Task: estimate the AM05 result for antiperovskite Sr3PbO (Pm-3m) (+2% biaxial strain in the (110) plane).
Answer: lowest optical phonon at the zone centre (negative if imaginary) 59.44 cm⁻¹